Crystal & Symmetry & System & Theory & Result \\
\hline
Ge3S2Se4 & P-3m1 & - & optB88-vdW & electronic DOS in a window of about ±0.2 eV centered on the Fermi energy 0.163 states/eV per atom \\
Ta3Au & #123 & - & optB88-vdW & electronic DOS in a window of about ±0.2 eV centered on the Fermi energy 0.921 states/eV per atom; avg. Fermi velocity v_F 3.839 10⁵ m/s \\
LaCo2B2 & #70 & lattice fixed to that of YCo2B2 & HSE12s & electronic DOS in a window of about ±0.2 eV centered on the Fermi energy 0.343 states/eV per atom \\
Ni2Ge & #194 & +2% (0001) biaxial strain, out-of-plane dimension fixed & DFT (r2SCAN) & electronic DOS in a window of about ±0.2 eV centered on the Fermi energy 0.609 states/eV per atom; strain energy 13.95 meV/atom; ⟨σ_∥⟩ (tension positive) 9.184 GPa \\
ScPdNi4 & #216 & uniaxial [110] strain of +1.5% & DFT (LDA) & electronic DOS in a window of about ±0.2 eV centered on the Fermi energy 1.187 states/eV per atom; strain energy 2.134 meV/atom; tension-positive uniaxial stress 3.678 GPa \\
Gd2BiO2 & I4/mmm & +1% uniaxial strain along [001], other dimensions held & DFT (r2SCAN) & electronic DOS in a window of about ±0.2 eV centered on the Fermi energy 0.127 states/eV per atom; spin polarization around the Fermi energy -3.38 %; maximum local spin moment 6.915 μ_B; strain energy 0.698 meV/atom; tension-positive uniaxial stress 1.092 GPa \\
CrGa2O4 & #164 & - & DFT (r2SCAN) & electronic DOS in a window of about ±0.2 eV centered on the Fermi energy 0.319 states/eV per atom; spin polarization around the Fermi energy 76.58 %; maximum local spin moment 3.326 μ_B \\
ZrCu2Ga2 & #139 & - & WC & electronic DOS in a window of about ±0.2 eV centered on the Fermi energy 0.433 states/eV per atom \\